Calculated properties

Within HSE06//r²SCAN+rVV10, hydroxylated monoclinic ZrO2(-111), with 4.5 bridging OH per nm² (remark: a thin slab's edges, which may be those of its other face) is found to have a valence band maximum relative to the vacuum level of -7.20 eV and a conduction band minimum relative to the vacuum level of -1.72 eV.